Crystal, Symmetry, Functional, Computed band gap [eV]
PbSnSi4CGe5, "R3, #146", DFT-PBEsol, 0.00